According to r²SCAN, the (001) surface of Ta3Co5B2 (P4/mbm) (ending in Ta3B2 over 5 Co) has a work function Φ of 4.2 eV.
At the r²SCAN level, the (10-10) Sc<sub>4</sub>SbS<sub>3</sub> surface (No. 194) (outermost layer Sc<sub>2</sub>SbS<sub>2</sub>, subsurface Sc<sub>4</sub>S<sub>2</sub>) shows a work function Φ of 3.8 eV.
At the r²SCAN level, the (11-20) LaRhSn surface (No. 189) (outermost layer La, subsurface 3 Rh) shows a work function Φ of 3.3 eV.
At the r²SCAN level, the (131) LaNiGa<sub>2</sub> surface (No. 65) (outermost layer Ni, subsurface Ga) shows a work function Φ of 3.4 eV.
At the r²SCAN level, the (100) skutterudite BaPt<sub>4</sub>Ge<sub>12</sub> surface (outermost layer half a layer of Pt, subsurface 4 Ge) shows a work function Φ of 4.4 eV.
At the r²SCAN level, the (010) Ag<sub>3</sub>Zn<sub>5</sub> surface (No. 65) (outermost layer AgZn<sub>3</sub>, subsurface Ag) shows a work function Φ of 4.5 eV.
According to r²SCAN, the (0001) surface of Y10Ge3Sb3 (P-62m) (ending in Y3Sb3 over 2 Y) has a work function Φ of 3.5 eV.
According to r²SCAN, the (001) surface of SrRh2B2 (Fddd) (ending in Rh over SrB2) has a work function Φ of 3.0 eV.
At the r²SCAN level, the (010) CeMnSi<sub>2</sub> surface (No. 63) (outermost layer Si, subsurface Ce) shows a work function Φ of 4.6 eV.
According to r²SCAN, the (101) ErZn<sub>2</sub> surface (No. 74) (outermost layer 2 Zn, subsurface Er) has a work function Φ of 4.5 eV.
According to r²SCAN, the (111) surface of GaTi4S8 (F-43m) (ending in Ti over 3 S) has a work function Φ of 3.1 eV.
At the r²SCAN level, the (100) MgNbRu<sub>2</sub> surface (No. 123) (outermost layer 2 Ru, subsurface MgNb) shows a work function Φ of 4.0 eV.
According to r²SCAN, the (10-10) TmCo<sub>4</sub>B surface (No. 191) (outermost layer Tm<sub>2</sub>Co<sub>2</sub>, subsurface CoB) has a work function Φ of 3.8 eV.
According to r²SCAN, the (01-12) Hf<sub>2</sub>ZrN<sub>2</sub> surface (No. 166) (outermost layer Hf, subsurface N) has a work function Φ of 3.6 eV.
According to r²SCAN, the (0001) ScCuSi surface (No. 189) (outermost layer Sc<sub>3</sub>Si, subsurface Cu<sub>3</sub>Si<sub>2</sub>) has a work function Φ of 3.9 eV.
At the r²SCAN level, the (001) CaPd<sub>2</sub>P<sub>2</sub> surface (No. 139) (outermost layer P, subsurface Ca) shows a work function Φ of 4.4 eV.